Cu3Sn (space group P63/mmc), at 300 K | r²SCAN | force from third-order IFCs as % of that from second-order IFCs at classical thermal displacements 23 | percent of heat-carrying phonon scattering due to four-phonon processes 14 | 100 × κC/(κP + κC) 17
Co4MnSe8 (space group F-43m), at 300 K | r²SCAN | force from third-order IFCs as % of that from second-order IFCs at classical thermal displacements 18 | percent of heat-carrying phonon scattering due to four-phonon processes 5 | 100 × κC/(κP + κC) 1
BaMgBiF (space group P4/nmm, tetragonal), calculated at 600 K | r²SCAN+rVV10 | force from third-order IFCs as % of that from second-order IFCs at classical thermal displacements 29 | percent of heat-carrying phonon scattering due to four-phonon processes 14 | 100 × κC/(κP + κC) 7
La2GaSbO7 (space group Imma), at 600 K | r²SCAN | force from third-order IFCs as % of that from second-order IFCs at classical thermal displacements 20 | percent of heat-carrying phonon scattering due to four-phonon processes 18 | 100 × κC/(κP + κC) 35
monoclinic dibarium magnesium disilicate, calculated at 600 K | r²SCAN | force from third-order IFCs as % of that from second-order IFCs at classical thermal displacements 21 | percent of heat-carrying phonon scattering due to four-phonon processes 13 | 100 × κC/(κP + κC) 26
NbPd2 (space group Immm, orthorhombic), calculated at 600 K | r²SCAN | force from third-order IFCs as % of that from second-order IFCs at classical thermal displacements 22 | percent of heat-carrying phonon scattering due to four-phonon processes 19 | 100 × κC/(κP + κC) 3
Ca3AlN3 (space group P2_1/c, monoclinic), calculated at 600 K | r²SCAN | force from third-order IFCs as % of that from second-order IFCs at classical thermal displacements 19 | percent of heat-carrying phonon scattering due to four-phonon processes 16 | 100 × κC/(κP + κC) 43
gadolinium orthoaluminate (GdAlO3) (space group R-3c, rhombohedral), calculated at 600 K | r²SCAN | force from third-order IFCs as % of that from second-order IFCs at classical thermal displacements 17 | percent of heat-carrying phonon scattering due to four-phonon processes 25 | 100 × κC/(κP + κC) 23
NaSr4B3N6 (space group Im-3m), at 300 K | r²SCAN | force from third-order IFCs as % of that from second-order IFCs at classical thermal displacements 17 | percent of heat-carrying phonon scattering due to four-phonon processes 12 | 100 × κC/(κP + κC) 8
PdSnF6 (space group R-3, rhombohedral), calculated at 300 K | r²SCAN | force from third-order IFCs as % of that from second-order IFCs at classical thermal displacements 20 | percent of heat-carrying phonon scattering due to four-phonon processes 21 | 100 × κC/(κP + κC) 5
PdTi2S6 (space group P-1, triclinic), calculated at 300 K | r²SCAN+rVV10 | force from third-order IFCs as % of that from second-order IFCs at classical thermal displacements 17 | percent of heat-carrying phonon scattering due to four-phonon processes 7 | 100 × κC/(κP + κC) 2
cesium beryllium borate fluoride (CsBe2(BO3)F2) (space group R32, rhombohedral), calculated at 300 K | r²SCAN | force from third-order IFCs as % of that from second-order IFCs at classical thermal displacements 14 | percent of heat-carrying phonon scattering due to four-phonon processes 20 | 100 × κC/(κP + κC) 7